Computed values

Q: What does PBEsol give for La3Au3AsP2H3 in R3?
A: The transverse acoustic velocity vT in polycrystalline form is 2.370 km/s and the θD from the mean sound velocity is 303.0 K.

Q: What does PBEsol give for a (10-10)-oriented Mn2Rh3Sb surface in P-3m1 (11.3 Å thick film)?
A: The total magnetic moment per atom is 1.47 μ_B/atom.

Task: estimate the MACE-MPA-0 (machine-learned potential) result for Ti6C2N in P42/mnm.
Answer: formation energy from the elements -0.91 eV per atom

Q: What does SOGGA give for a freestanding sheet of CoS2O6F2 in P-3 (2 monolayers)?
A: The electron affinity χ is 5.46 eV.

Q: What does PBEsol give for the (100) surface of Cd4AsSe2I in I-42m (6.2 Å film)?
A: The γ_surf is 0.36 J m⁻².

Task: estimate the HISS result for a neutral Xe interstitial in BaIrP in P213 (48-atom cell).
Answer: electronic density of states near the Fermi level (within about 0.4 eV) 0.204 states/eV per atom

Q: What does HSE12+SOC give for Na2ThF6 in P-31m?
A: The calculated electronic band gap is 9.29 eV.

Q: What does PET-OMat-S (machine-learned potential) give for BaGaAlTe4 in P4/nbm?
A: The elastic stiffness c44 is 12.46 GPa, the polycrystalline Poisson's ratio ν (Hill average) is 0.243, the polycrystalline longitudinal sound velocity is 2.670 km/s, the transverse acoustic velocity vT in polycrystalline form is 1.555 km/s and the θD from the mean sound velocity is 155.0 K.

Q: What does SCAN+rVV10 give for a (10-10)-oriented GaAl2P3 surface in P31m (17.3 Å thick film)?
A: The IP is 5.81 eV.

Task: estimate the HSE06 result for the (100) surface of Si3C2Ge in Pmn21 (7.8 Å film).
Answer: calculated electronic band gap 0.71 eV

Q: What does r2SCAN give for Ru2Ni2Cu3 in R3m?
A: The lowest zone-center optical phonon frequency (negative if imaginary) is 52.62 1/cm.

Q: What does PBEsol give for CrAg8 in I4/mmm (remark: without LO-TO splitting)?
A: The ω_max(Γ) is 186 1/cm.

Task: estimate the r2SCAN result for a (001)-oriented HfTaGe surface in P4/nmm (22.2 Å thick film).
Answer: work function Φ 2.87 eV

Q: What does r2SCAN give for v_Zn⁰ in Pd2ZnIn in P4/mmm (cell size N_atoms = 32)?
A: The average nearest-neighbor outward relaxation at the defect site is 0.009 Å and the largest host-atom relaxation distance is 0.065 Å.

Q: What does r2SCAN give for v_Si⁰ (site 4 of 7) in ordered Ge1.5Si3.5C in Cm (cell size N_atoms = 36)?
A: The largest host-atom relaxation distance is 0.335 Å.

Task: estimate the HSE06 result for Pt2Pd5 in C2/m (remark: doubtful: it includes the strain energy of another functional's geometry).
Answer: formation energy from the elements -0.02 eV per atom